- isolated W adatom on Ru(0001) whose top layer contains Mn at a fraction of 1/4: PBEsol (remark: the added element's arrangement is assumed) nearest-neighbour distance to Ru at the saddle point for the most facile hop 2.27 Å, saddle-point height over the outermost atom of the clean surface, lowest-energy hopping path 1.70 Å, atoms-in-molecules (AIM) charge at the saddle point of the minimum-barrier hop 0.34 e, magnitude of the adatom's Hirshfeld magnetic moment (spin only) at the easiest hop's transition state 0.25 μB